DFT results

Within r²SCAN+rVV10, RuCo2Ag in P3m1 (remark: doubtful: it includes the strain energy of another functional's geometry) is found to have an enthalpy of formation of 0.33 eV atom⁻¹.
Within r²SCAN+D3(BJ), ordered K1.75Na0.25O in Imm2 is found to have an average electron effective mass of 0.41 m₀.
BaZnAlSi2 in I-4m2 was studied in DFT-PBEsol (remark: without LO-TO splitting), where its maximum zone-center phonon frequency (no LO-TO splitting) equals 328 cm⁻¹.
Within v2-sregTM, Ru substituting for Co (site 2 of 2) in Co2Si in Pnma (1 in 16) is found to have a DOS within ~0.4 eV of EF of 0.773 states/eV per atom, a degree of spin polarisation around EF of -7.31 %, a total spin moment per cell of 7.733 μB and a largest atomic spin magnetic moment of 0.751 μB.